Computed values

| crystal | case | functional | remark | result |
|---|---|---|---|---|
| gas-phase dissociative electron attachment e⁻ + MoCl(PMe3) → Mo(PMe3)⁻ + Cl | - | ωB97M-V//ωB97X-D3(BJ) | not checked against measurements | thermochemical threshold energy at 0 K 4.86 eV |
| near-interface Si dangling bond (back bonds: 2 Si, 1 O) in SiO2 on Si(001) | 1.2 Å into the Si from interface 1, total charge 0, reaction: Si• + NH3 → Si-NH2 + H | r²SCAN+rVV10 + transition-state theory with a kT/h prefactor | one path at one site in one model; the released atom ends up bonded, not free; an end point may not be fully relaxed; more than one step, with one saddle converged; not checked against measurements | log10 of the zero-point-corrected forward rate per second (at 125 °C) 8.2; log10 of the zero-point-corrected forward rate per second (at 400 °C) 10.4 |